{"compound": "Hg2Cd4Se4TeS", "space_group": "Cm, no. 8", "method": "HSE06 hybrid DFT", "calculated bandgap energy [eV]": 0.7}
{"compound": "ZrHfBa2O6", "space_group": "Fm-3m, no. 225", "system": "-3% (001) biaxial strain, out-of-plane dimension fixed", "method": "DFT (PBEsol)", "calculated bandgap energy [eV]": 3.4}
{"compound": "gallium arsenide (GaAs)", "space_group": "I4mm, no. 107", "method": "HISS", "calculated bandgap energy [eV]": 0.0, "measured": "GaAs (phase not stated): band gap = 1.42 eV (300 K, from Varshni fit)"}
{"compound": "ZnBe3S2Se2", "space_group": "R3m, no. 160", "system": "under biaxial strain of -1.5% in the (0001) plane", "method": "TM", "calculated bandgap energy [eV]": 1.5}
{"compound": "CoFeTa4", "space_group": "I422, no. 97", "system": "[110]–[001] shear strain: +4.5%", "method": "HSE06 hybrid DFT", "calculated bandgap energy [eV]": 0.0}
{"compound": "thortveitite-type scandium pyrogermanate", "system": "under biaxial strain of -0.75% in the (100) plane", "method": "HSE06 hybrid DFT", "calculated bandgap energy [eV]": 6.4}
{"compound": "ScInGe2O7", "space_group": "C2, no. 5", "method": "r2SCAN+D3(BJ)", "calculated bandgap energy [eV]": 3.7}
{"compound": "BeCd2ZnS4", "space_group": "R3m", "system": "-1.2% uniaxial strain along [11-20]", "method": "HSE06 hybrid DFT", "calculated bandgap energy [eV]": 2.5}